Computed values

Q: What does r²SCAN give for Ca3Ru2Ga2Si4 in Immm?
A: The net moment is 0.0 μB/atom.

Task: estimate the r2SCAN+U result for monoclinic FeO₂ in P2/c.
Answer: net moment 0.0 μB/atom

Q: What does r2SCAN+rVV10 give for trigonal Hf₃RhIr₂Bi₃ in P3m1?
A: The net moment is 0.0 μB/atom.

Q: What does r2SCAN+U give for orthorhombic KFe₂F₇ in Cmc2₁?
A: The net moment is 0.0 μB/atom.

Q: What does r2SCAN+rVV10 give for rhombohedral La₅NiSe₄ in R3̄m?
A: The net moment is 0.1 μB/atom.

Task: estimate the rev-vdW-DF2 result for monoclinic As₂SeS₂ in C2.
Answer: net moment 0.0 μB/atom

Q: What does r2SCAN+U give for orthorhombic KMn₂F₇ in Cmce?
A: The net moment is 0.0 μB/atom.

Q: What does r²SCAN give for tetragonal V₅C₄ in I4/m?
A: The net moment is 0.0 μB/atom.

Task: estimate the r²SCAN result for orthorhombic HfTiAs in Pnma (remark: the magnetic order is undecided).
Answer: net moment 0.1 μB/atom

Q: What does r²SCAN give for orthorhombic RbMgCoF₆ in Imma?
A: The net moment is 0.0 μB/atom.

Q: What does r²SCAN give for tetragonal SrLuRu₄Ge₄ in P4/mmm?
A: The net moment is 0.0 μB/atom.

Task: estimate the HSE06+D3 result for monoclinic Mg₃SbAs in C2/m.
Answer: net moment 0.0 μB/atom

Q: What does r²SCAN give for rhombohedral Ni₃Bi₂Se₂ in R3̄m?
A: The net moment is 0.0 μB/atom.

Task: estimate the r²SCAN result for cubic NbNiGa in F4̄3m.
Answer: net moment 0.0 μB/atom

Task: estimate the HSE result for orthorhombic CsMn₄AsSe₃ in Amm2.
Answer: net moment 0.0 μB/atom

Q: What does r²SCAN give for orthorhombic AlOF in Pnma?
A: The net moment is 0.0 μB/atom.